Compound  Symmetry  Case  Theory  Remark  Result
hafnium tantalum nitride HfTa3N6  No. 11  substitutional S impurity at the N site (S_{N}) (site 6 of 6), 1 in 24  r2SCAN+SOC  -  DOS near EF (about ±0.4 eV) 0.226 states/eV per atom
intermetallic SrAgAl6  No. 123  -  r2SCAN  -  DOS near EF (about ±0.4 eV) 0.248 states/eV per atom
intermetallic MoCo4Pt  No. 216  substitutional W impurity at the Mo site (W_{Mo}), 1 in 4  r2SCAN  doubtful  DOS near EF (about ±0.4 eV) 1.081 states/eV per atom; spin polarisation of the electronic states near the Fermi level -54.15 %; total magnetization of the cell 23.66 μ_B; largest local magnetic moment (spin contribution) 1.716 μ_B
intermetallic Ti2Sn  No. 194  substitutional W impurity at the Sn site (W_{Sn}), 1 in 12  HSEsol  -  DOS near EF (about ±0.4 eV) 0.617 states/eV per atom
1T-HfTe2  No. 164  substitutional Br impurity at the Te site (Br_{Te}), 1 in 18  rVV10  -  DOS near EF (about ±0.4 eV) 0.316 states/eV per atom
TiMo3S6Se2  No. 25  neutral antisite Mo on the Ti sublattice (Mo_{Ti}), 48-atom cell  r2SCAN+D3(BJ)  -  DOS near EF (about ±0.4 eV) 0.248 states/eV per atom
CaAg2ZnF8  C2/m  -  LDA  -  DOS near EF (about ±0.4 eV) 0.408 states/eV per atom
L12 AuCu3  Pm-3m  Pt substituting for Au, 1 in 8  LDA  -  DOS near EF (about ±0.4 eV) 0.275 states/eV per atom
BaPdGeSi2  No. 107  neutral antisite Pd on the Si sublattice (Pd_{Si}), 45-atom cell  r2SCAN-L  -  DOS near EF (about ±0.4 eV) 0.359 states/eV per atom
magnesium vanadium gallium oxide MgVGaO4  No. 74  neutral O vacancy (Vac_{O}) (next to 1 Ga, 1 Mg and 2 V), 28-atom cell  r2SCAN+D3(BJ)  -  DOS near EF (about ±0.4 eV) 0.116 states/eV per atom; spin polarisation of the electronic states near the Fermi level 99.94 %; total magnetization of the cell 8 μ_B; largest local magnetic moment (spin contribution) 1.607 μ_B
D019 WCo3  P63/mmc  Ge substituting for W, 1 in 6  r2SCAN  -  DOS near EF (about ±0.4 eV) 0.664 states/eV per atom; spin polarisation of the electronic states near the Fermi level -18.36 %; largest local magnetic moment (spin contribution) 0.658 μ_B
Sc2IrCo3  R-3m  neutral Sc vacancy, 24-atom cell  HSE06  -  DOS near EF (about ±0.4 eV) 0.357 states/eV per atom; spin polarisation of the electronic states near the Fermi level -21.11 %; total magnetization of the cell 18.55 μ_B; largest local magnetic moment (spin contribution) 2.050 μ_B
yttrium manganese chromium silicide YMnCrSi2  No. 119  neutral Cr vacancy (V_{Cr}), 25-atom cell  PBEsol  -  DOS near EF (about ±0.4 eV) 0.744 states/eV per atom; spin polarisation of the electronic states near the Fermi level -18.37 %; total magnetization of the cell 3.429 μ_B; largest local magnetic moment (spin contribution) 2.057 μ_B
barium lanthanum zirconium oxide Ba2LaZrO6  No. 12  neutral antisite Zr on the Ba sublattice (Zr_{Ba}), 30-atom cell  r2SCAN  -  DOS near EF (about ±0.4 eV) 0.648 states/eV per atom
intermetallic Ba2Ag4InSn3  No. 21  -  LDA  -  DOS near EF (about ±0.4 eV) 0.504 states/eV per atom
Sn2Si6C7Ge  No. 8  neutral Si vacancy (V_{Si}) (site 3 of 6), 32-atom cell  HSE06  doubtful: the cell, or its vacuum, may be too small for this result  DOS near EF (about ±0.4 eV) 0.166 states/eV per atom
ordered Sn0.5Ge0.5In2Se4  No. 160  neutral antisite Ge on the Se sublattice (Ge_{Se}) (next to 3 In and 1 Sn), 28-atom cell  LDA  -  DOS near EF (about ±0.4 eV) 0.210 states/eV per atom
intermetallic CoPd3  No. 123  substitutional Pt impurity at the Pd site (Pt_{Pd}) (next to 12 Pd), 1 in 24  PBEsol  -  DOS near EF (about ±0.4 eV) 1.165 states/eV per atom; spin polarisation of the electronic states near the Fermi level -40.50 %; total magnetization of the cell 23.09 μ_B; largest local magnetic moment (spin contribution) 2.070 μ_B
niobium zinc silicide Nb4ZnSi  No. 124  neutral Nb vacancy (V_{Nb}), 24-atom cell  HSE06  -  DOS near EF (about ±0.4 eV) 0.554 states/eV per atom
V4Rh4Co  I4/mmm  Au substituting for Rh, 1 in 12  SG4  -  DOS near EF (about ±0.4 eV) 1.118 states/eV per atom
Pt3Al  Pm-3m  Bi substituting for Al, 1 in 8  r2SCAN+SOC  -  DOS near EF (about ±0.4 eV) 0.502 states/eV per atom
barium magnesium copper arsenide Ba2MgCu3As4  No. 115  -  r2SCAN  -  DOS near EF (about ±0.4 eV) 0.212 states/eV per atom
ε-Ti2N  -  substitutional In impurity at the Ti site (In_{Ti}), 1 in 16  rev-vdW-DF2  -  DOS near EF (about ±0.4 eV) 0.561 states/eV per atom
CaSc2Cu9  C2/m  neutral Sc-on-Cu antisite (site 3 of 3), 36-atom cell  r2SCAN  doubtful: the k-mesh, or the interpolation on it, may be too coarse  DOS near EF (about ±0.4 eV) 0.580 states/eV per atom